Calculated properties

## SrIrN (P4/mmm)
r2SCAN, from the Fermi surface results
mean intraband plasma frequency: 5.94 eV